Calculated properties

Task: estimate the AM05 result for W<sub>2</sub>GaC in P6<sub>3</sub>/mmc, No. 194 (at 3 GPa).
Answer: calculated band gap 0.0 eV

Task: estimate the DFT (PBEsol) result for Pt<sub>4</sub>Ni<sub>6</sub>LiAu in I4/mmm, No. 139 (on the lattice of Pt4Pd6LiAu).
Answer: lowest optical phonon at the zone centre (negative if imaginary) 46.01 cm⁻¹

Task: estimate the DFT (PBEsol) result for RbCdClBr<sub>2</sub> in P2<sub>1</sub>/m, No. 11 (+0.75% biaxial strain in the (001) plane).
Answer: volume 32 Å³ per atom

Task: estimate the optPBE-vdW result for Sc<sub>2</sub>In<sub>2</sub>Ga<sub>3</sub>N<sub>7</sub> in R3m, No. 160.
Answer: electron effective mass 0.28 electron masses

Q: What does hybrid DFT (HSE06) give for MnWB<sub>4</sub> in Immm, No. 71?
A: The calculated band gap is 0.0 eV.

Q: What does DFT (PBEsol) give for Cu<sub>3</sub>AsTe<sub>4</sub> in I-42m, No. 121?
A: The formation energy is 0.0 eV per atom.

Q: What does DFT (r2SCAN) give for TiSnTe<sub>4</sub> in I-4, No. 82 (remark: doubtful: the gap is so narrow that the bands may be inverted)?
A: The hole mass (harmonic mean over directions) is 0.432 m_e.

Q: What does SevenNet-l3i5 (machine-learned potential) give for MgZnSe<sub>2</sub> in R3m, No. 160?
A: The elastic constant C44 is 14.10 GPa, the Poisson's ratio (Hill average) is 0.343, the longitudinal speed of sound in a polycrystal is 4.139 km/s, the transverse speed of sound in a polycrystal is 2.023 km/s and the elastic Debye temperature is 230.2 K.